Q: What does DFT (r2SCAN) give for MgRh2 (space group Cm)?
A: The average atomic basin volume of magnesium from Bader analysis is 5.3 Å3 and the average atomic basin volume of rhodium from Bader analysis is 19.1 Å3.

Task: estimate the DFT (r2SCAN) result for YScSi₄CN₆ (space group P6₃mc, No. 186).
Answer: average atomic basin volume of yttrium from Bader analysis 15.2 Å3, average atomic basin volume of scandium from Bader analysis 8.7 Å3, average atomic basin volume of silicon from Bader analysis 3.3 Å3, average atomic basin volume of carbon from Bader analysis 16.4 Å3 and average atomic basin volume of nitrogen from Bader analysis 15.5 Å3